Simulation summary

Within HSE06+D3(BJ), a freestanding sheet of TiSn4S5Se5 (#8) (1L) is found to have a calculated band gap of 1.0 eV. The (11-20) surface of CsScCdBr6 (#149) (d_slab = 10.5 Å) was studied in HSE, where its calculated band gap equals 4.2 eV. CaCo2N2 (I4/mcm) was studied in HSEsol, where its calculated band gap equals 0.0 eV. Within DD-r2SCANH, K2TeI2Br2 (#69) is found to have a calculated band gap of 3.2 eV. Within optPBE-vdW, the (110) surface of Pt2NiAg (P4/mmm) (3.9 Å film) is found to have a calculated band gap of 0.0 eV. Within PBEsol+SOC, L12 Pu3Ga (remark: not the ground state) is found to have a calculated band gap of 0.0 eV. Ti3Ta2C4 (C2/m) was studied in GGA-PBEsol, where its calculated band gap equals 0.0 eV. Within HSE03, the (110) surface of MnRhNiGa (#216) (d_slab = 4.2 Å) is found to have a calculated band gap of 0.0 eV. HfZr2S3Se3 (#8) was studied in HSE06+D3, where its calculated band gap equals 1.3 eV. The (100) surface of SrMg2PtSi (#107) (d_slab = 6.6 Å) was studied in GGA-PBEsol, where its calculated band gap equals 0.0 eV. Within r²SCAN, the (11-20) surface of AgCu3Al2 (#156) (d_slab = 5.5 Å) is found to have a calculated band gap of 0.0 eV. Within SCAN+rVV10, the (110) surface of RuPdP (#216) (d_slab = 7.8 Å) is found to have a calculated band gap of 0.0 eV. Within r2SCAN+SOC, the (110) surface of MnP-type palladium monogermanide (d_slab = 4.5 Å) is found to have a calculated band gap of 0.0 eV. Pt2CuAl (I4/mmm) was studied in HSE, where its calculated band gap equals 0.0 eV. Within HSE06+D3(BJ), AgSeO3 (#2) is found to have a calculated band gap of 0.7 eV. Within HSE, a (100) film of SrMgAg5 (about 7 Å thick, with Li for the outermost Ag) is found to have a calculated band gap of 0.0 eV. In2Ga3AsSb4 (#44) was studied in HSE, where its calculated band gap equals 0.3 eV. Within WC, a (010)-oriented slab of TiNi5 (t ≈ 10 Å, outermost Ni atoms replaced with Cu) is found to have a calculated band gap of 0.0 eV. The (001) surface of Mn5Fe2 (#15) (d_slab = 6.2 Å) was studied in PBEsol+DMFT, where its calculated band gap equals 0.0 eV. Within HSE06+D3, a freestanding sheet of Hf2SnSe6 (#162) (3 layers thick) is found to have a calculated band gap of 0.8 eV. The (101) surface of TaNb2W3 (P4/mmm) (12.2 Å film) was studied in HSE, where its calculated band gap equals 0.0 eV. Within HSE12s, the (100) surface of InAlN2 (#33) (d_slab = 8.6 Å) is found to have a calculated band gap of 2.2 eV. Measurements on Al0.5In0.5N (alloy, wurtzite, P63mc) find an optical gap of 2.56 eV (film, sputtered on sapphire, degenerate n-type 10^20-10^21 cm-3, Burstein-Moss shifted). Within HSE, the (10-10) surface of TiNiSi (P-62m) (20.9 Å film) is found to have a calculated band gap of 0.0 eV. Within HSE, the (010) surface of MgCd2S3 (#36) (d_slab = 3.5 Å) is found to have a calculated band gap of 3.6 eV. La8CoPd3 (#166) was studied in GGA-PBEsol, where its calculated band gap equals 0.0 eV. The (010) surface of Cd2HgSe2Te (Cm) (6.6 Å film) was studied in HISS, where its calculated band gap equals 2.3 eV. The (10-10) surface of ZrIrP (#189) (d_slab = 16.6 Å) was studied in r2SCAN+SOC, where its calculated band gap equals 0.0 eV. Within PBEsol+DMFT, CrRh2 (#139) is found to have a calculated band gap of 0.0 eV. gallium(II) sulfide (GaS) (#12) was studied in rev-vdW-DF2, where its calculated band gap equals 1.4 eV. Experimentally, GaS (β) has a band gap of 2.5 eV (indirect). Within r²SCAN, the (11-20) surface of BaSrPt2Ga2 (P-3m1) (6.5 Å film) is found to have a calculated band gap of 0.0 eV. The (100) surface of ZrCoSi (#129) (d_slab = 13.0 Å) was studied in DFT-LDA, where its calculated band gap equals 0.0 eV. MgGaAlSe2S2 (#5) was studied in revM06, where its calculated band gap equals 5.2 eV.